First-principles data

According to PET-OMat-S (machine-learned potential), tetragonal ZnNi$_5$Sc$_4$ (P4/mmm, tetragonal) has a shear modulus (Hill average) of 44.29 GPa, a Young's modulus (Hill average) of 117.2 GPa, an elastic constant C11 of 148.3 GPa, an elastic constant C12 of 95.25 GPa, an elastic constant C13 of 85.20 GPa and an elastic constant C33 of 164.5 GPa. According to hybrid DFT (HSE06), an indium-on-silicon substitution in tetragonal TiHf$_2$SiO$_8$ (I-4m2, tetragonal) (substituted fraction x = 1/4) has a calculated widest gap near the Fermi level of 5.287 eV, a calculated gap between filled and empty levels of 0.000 eV, a net spin moment of the cell of 1 μB and a largest spin moment on one atom of 0.119 μB. According to SG4, Pd substituting for In in α′-Ag3In (Pm-3m) (1 in 8) has a density of states within about 0.4 eV of the Fermi level of 0.293 states/eV per atom. At the hybrid DFT (HSE06) level, Au4Pd3 (Immm) shows a formation energy of -0.14 eV/atom. At the PET-MAD-S 1.6 (machine-learned potential) level, triclinic Sc$_3$Y$_3$SiSe$_3$S$_2$ (P1, triclinic) shows a shear modulus (Hill average) of 49.57 GPa, a Young's modulus (Hill average) of 122.7 GPa, a highest zone-centre vibration of the computed cell of 370.8 cm⁻¹, a Poisson's ratio (Hill average) of 0.237, a longitudinal speed of sound in a polycrystal of 5.526 km/s and a transverse speed of sound in a polycrystal of 3.244 km/s. At the BLYP level, rhombohedral Ni$_3$IrSc$_2$ (R-3m, rhombohedral) shows a density of states within about 0.4 eV of the Fermi level of 0.880 states/eV per atom. At the DFT (r2SCAN) level, CuAg3O4 (Fmmm) shows a density of 6.894 g/cm³, a mean distance to the nearest neighbour of 1.978 Å, a lattice constant a of 6.041 Å, a lattice constant b of 6.641 Å, a lattice constant c of 10.83 Å and a mean distance from Ag to its 4 nearest neighbours of 2.163 Å. According to DFT (r2SCAN), a (100)-oriented surface of orthorhombic SnInCu$_2$ (Pmmn, orthorhombic) (8.1 Å thick) has a surface energy of 0.97 J/m2. According to hybrid DFT (HSE06), Ge2Mg2Se3Te (Cm) has a density of 4.992 g/cm³, a mean distance to the nearest neighbour of 2.657 Å, a lattice constant a of 13.52 Å, a lattice constant b of 3.993 Å, a lattice constant c of 6.955 Å and a β of the conventional cell of 98.25 °. According to DFT (LDA), a gallium-on-indium substitution in tetragonal InZr$_2$Mg (P4/mmm, tetragonal) (substituted fraction x = 1/8) (remark: doubtful: it includes the strain energy of another functional's geometry) has a substitution energy of -0.14 eV. At the hybrid DFT (HSE06) level, Sb substituting for Ta in Ba2LaTaO6 (R-3) (1 in 4) (remark: doubtful: two programs disagree under PBEsol) shows a substitution energy of 5.18 eV. According to DFT (PBEsol), a boron-on-silicon substitution (site 3 of 4) in rhombohedral ordered Si$_{0.5}$Ge$_{0.5}$ (R3, rhombohedral) (substituted fraction x = 1/24) has a calculated widest gap near the Fermi level of 0.246 eV and a calculated gap between filled and empty levels of 0.000 eV. Measurements on Si0.5Ge0.5 (alloy, amorphous) find an optical gap of 1.43 eV (film, hydrogenated a-Si,Ge:H, about 50 at.% Ge, magnetron sputtered, Tauc plot). According to MS-B86bl, WC-type MoN (P-6m2) has a density of states within about 0.4 eV of the Fermi level of 0.551 states/eV per atom. According to DFT (r2SCAN), a (110)-oriented surface of tetragonal InRuSc (I4mm, tetragonal) (9.5 Å thick) has a work function of 4.18 eV. At the TM level, Hg2SiGeO6 (R-3) shows a formation energy of -1.40 eV/atom. At the DFT (r2SCAN) level, the (110) surface of Ta2Nb2CrN5 (I4mm) (4.3 Å film) (remark: not the ground state) shows a surface energy of 1.36 J/m2. At the hybrid DFT (HSE06) level, a zirconium-on-hafnium substitution in rhombohedral GeHfO$_3$ (R3m, rhombohedral) (substituted fraction x = 1/9) shows a substitution energy of 0.12 eV. At the r²SCAN+SOC level, neutral antisite nickel on the selenium sublattice in a sheet of NiSe$_2$ (Se-rich environment, 36 atoms per supercell) (remark: doubtful: it includes the strain energy of another functional's geometry) shows a formation energy of 2.52 eV. At the rVV10 level, a bromine-on-sulfur substitution in tetragonal GeS$_2$ (P4$_2$/nmc, tetragonal) (substituted fraction x = 1/16) shows a substitution energy of 0.59 eV. At the DFT (PBEsol) level, a phosphorus-on-tellurium substitution in rhombohedral ordered ScTe$_{0.5}$Se$_{0.5}$ (R3m, rhombohedral) (substituted fraction x = 1/7) shows a density of states within about 0.4 eV of the Fermi level of 0.392 states/eV per atom. At the hybrid DFT (HSE06) level, a (001)-oriented surface of monoclinic Ga$_5$Au$_2$ (C2/c, monoclinic) (9.8 Å thick) shows a work function of 4.24 eV. According to hybrid DFT (HSE06), a (110)-oriented surface of cubic ZnYMgCa (F-43m, cubic) (7.8 Å thick) (remark: doubtful: it includes the strain energy of another functional's geometry) has a surface energy of 0.85 J/m2. According to hybrid DFT (HSE06), Pb6Te3SeS2 (Pmmm) has a density of 7.869 g/cm³, a mean distance to the nearest neighbour of 3.084 Å, a lattice constant a of 4.420 Å, a lattice constant b of 6.337 Å, a lattice constant c of 13.33 Å and a mean distance from Se to its 6 nearest neighbours of 3.077 Å. According to DFT (r2SCAN), a (11-20)-oriented surface of hexagonal AlAuHf (P-6m2, hexagonal) (11.0 Å thick) has a calculated band gap of 0.00 eV. At the hybrid DFT (HSE06) level, a (10-10)-oriented surface of hexagonal IrBaO$_3$ (P6$_3$mc, hexagonal) (9.9 Å thick) shows a work function of 3.45 eV. At the DFT (r2SCAN) level, a (010)-oriented surface of monoclinic Sn$_3$Au$_3$Ca (P2$_1$/m, monoclinic) (7.0 Å thick) shows a density of states within about 0.2 eV of the Fermi level of 0.272 states/eV per atom. According to MACE-MPA-0 (machine-learned potential), a neutral vacant phosphorus site (9-fold site) in hexagonal Ni$_6$ScP$_4$ (P-6m2, hexagonal) (relative to the pure elements, supercell of 33 atoms) has a formation energy of 1.79 eV. According to DFT (r2SCAN), a tin-on-aluminum substitution (next to 4 N) in monoclinic Al$_5$N$_4$As (Cm, monoclinic) (substituted fraction x = 1/15) has a density of states within about 0.4 eV of the Fermi level of 0.074 states/eV per atom. At the DFT (r2SCAN) level, a (10-11)-oriented surface of rhombohedral AuHfN (R-3m, rhombohedral) (12.1 Å thick) (remark: doubtful: the cells may differ in a second way, such as a distortion that only some of them made, so their differences needn't come from the stated change) shows an electron affinity of 4.30 eV. At the hybrid DFT (HSE06) level, a (010)-oriented surface of monoclinic CuLa$_6$Se$_5$ (C2/m, monoclinic) (12.7 Å thick) shows a density of states within about 0.2 eV of the Fermi level of 0.416 states/eV per atom. At the r²SCAN+SOC level, a lead-on-aluminum substitution (site 1 of 5) in monoclinic Al$_5$In$_2$As$_6$Sb (Cm, monoclinic) (substituted fraction x = 1/10) (remark: doubtful: it includes the strain energy of another functional's geometry) shows a substitution energy of 1.95 eV. According to PET-MAD-S 1.6 (machine-learned potential), a (101)-oriented surface of tetragonal RbIF (I4/mmm, tetragonal) (8.1 Å thick) has a surface energy of 0.20 J/m2.